Simulation summary

| Formula | Symmetry | Case | Method | Remark | Result |
|---|---|---|---|---|---|
| (001)-oriented NiRh8 surface | I4/mmm | 7.5 Å thick | vdW-DF3-opt2 | - | calculated band gap 0.0 eV |
| ordered K0.5Na0.5CdSb | P-3m1 | strontium incorporated on the potassium sublattice, on 1 of 4 sublattice sites | r2SCAN meta-GGA | - | calculated E_LUMO − E_HOMO 0.000 eV |
| Zn3Au4Sc | P4/mmm | neutral scandium antisite on the gold site, supercell of 32 atoms | DFT (PBEsol) | - | mean density of states in a window of roughly ±0.4 eV centred on EF 0.393 states/eV per atom |
| SrLiP | P-6m2 | - | DFT (PBEsol) | - | calculated Eg^dir 1.013 eV |
| Bi2Si2O7 | C2/m | (110) surface, 5.6 Å film | r²SCAN+D3(BJ)-ATM | - | surface energy γ 0.8 J/m² |
| Zn4Cd2S5Se | Cm | neutral selenium antisite on the sulfur site (site 4 of 5), 36-atom cell, chemical potentials of the pure elements | r²SCAN+D4+SOC | doubtful: it includes the strain energy of another functional's geometry | ΔEf 0.2 eV |
| OsYRa2O6 | Fm-3m | - | MS0 | not the ground state | largest single-site spin moment (m_max) 2.069 μB |
| Ga4Al3N7 | Imm2 | - | r2SCAN meta-GGA | - | V/N 11 A^3/atom |